First-principles data

the aqueous cleavage of the Si-Ge bond of SiH2-Ge on an edge of a ten-atom cage cut from silicon and capped with H, as on a (100) face, with Si elsewhere (a cluster model of SiGe) by HF, 3 further explicit waters, etchant at 1 mol/L, an alternative to the lowest path found, associative path
functional: ωB97M-V/C-PCM//B3LYP-D4
remark: this method missed its lab check; ωB97M-V's barriers for Ge and SiGe are far above those from measured etch rates
Gibbs energy barrier at 25 °C (largest rise from the reactants or any minimum reached first): 107.4 kJ/mol

the aqueous cleavage of the In-P bond of In(OH)2(H2O)-PH2 (a cluster model of InP) by HF, 1 further explicit water, etchant at 1 mol/L, a path on which the metal first binds the new group
functional: r²SCAN-D4/SMD//B3LYP-D4
remark: this method missed its lab check; the metal has fewer neighbors than in many solids, so may react far more easily than its film; the metal may hold too few waters; ωB97M-V's barriers on metals are below measured ones
Gibbs energy barrier at 25 °C (largest rise from the reactants or any minimum reached first, even off the path): 86.2 kJ/mol
log10 of the Eyring rate per bond in s⁻¹ (25 °C, 1 mol/L of etchant): -2.3

the aqueous cleavage of the Si-O bond of Si(OH)2F-OH by OH⁻, 3 further explicit waters, etchant at 1 mol/L, associative path
functional: PBE0-D3(BJ)/SMD//B3LYP-D4
remark: this method missed its lab check
Gibbs energy barrier at 25 °C (largest rise from the reactants or any minimum reached first): 52.4 kJ/mol
log10 of the Eyring rate per bond in s⁻¹ (25 °C, 1 mol/L of etchant): 3.6

the aqueous oxidation of the Si-C bond of Si(OH)2F-CH2SiH3 (a cluster model of SiC or SiCO) by HO2⁻, 3 further explicit waters, etchant at 1 mol/L, multistep oxidation
functional: LC-ωPBE-D3(BJ)/SMD//B3LYP-D4
remark: this method missed its lab check
Gibbs energy barrier at 25 °C (largest rise from the reactants or any minimum reached first): 159.4 kJ/mol
log10 of the Eyring rate per bond in s⁻¹ (25 °C, 1 mol/L of etchant): -15.1